crystal & system & method & remark & result \\
\hline
hydroxylated monoclinic ZrO2(-111), with 4.5 bridging OH per nm² & Br atom (in Br3Zr; bonded to Zr, and to Zr of the surface) of the adsorbed product of the step O-H* + ZrBr4 → O-ZrBr3* + HBr, coverage 0.75 per nm² & r2SCAN on r2SCAN+rVV10 geometries & the product may have lower forms & Bader charge of Br (ground state) -0.69 e; Bader charge of Br (with the core hole, counting its charge) 0.04 e; adsorbate's gain of Bader electrons with the core hole (which overstates the charge transfer) 0.21 \\
one additional Br atom incorporated in an amorphous W$_2$N matrix & in one cell, at the most stable site, with nearby atoms W 2.59, W 2.59, N 2.84, N 2.90, N 2.95, N 2.96, W 2.97 Å away & r2SCAN & a most stable site has a host atom moved to another place, and a lower one may have been missed; a learned potential made the glass & Bader charge of Br -0.53 e; rough partial volume of Br 14.4 Å³; largest displacement of a host atom (one of N) 2.06 Å \\